[PBEsol+DMFT] Gd1 Mn1 Si1 [P4/nmm]: max. long-lived d moment (PM state) = 1.931 μ_B, largest instantaneous d-shell magnetic moment = 2.616 μ_B
[HSE06+D3] HfZr2S5Te [P1]: calculated Eg = 1.38 eV
[HSE] Zn2InAl2 [I4/mmm], (100) surface, 4.0 Å film (remark: doubtful): work function φ = 3.91 eV
[r2SCAN+SOC] MgHfZn [P4/nmm], (100) surface, 4.8 Å film (remark: doubtful: it includes the strain energy of another functional's geometry): surface energy γ = 1.48 J m-2
[GGA-PBEsol] CsKSiH6 [F-43m], In substituting for Si, 1 in 8: substitution energy E_sub = 3.13 eV
[SG4] Mo1 P2 [Cmc21], rhodium on the molybdenum site (RhMo), 1 of 12 replaced (remark: doubtful: the average over energy may be far from the value at the Fermi level itself, and can even change the other way): electronic DOS in a window of about ±0.4 eV centered on the Fermi energy = 0.214 states/eV per atom
[LDA] PdNiTe [Pnma], (010) surface, 3.7 Å film (remark: doubtful: it includes the strain energy of another functional's geometry): surface energy γ = 1.06 J m-2
[r²SCAN] Sr2Ru3O8 [C2/m], neutral Ru vacancy (site 2 of 2), 26-atom cell, from the pure elements (remark: doubtful): E_f = 1.75 eV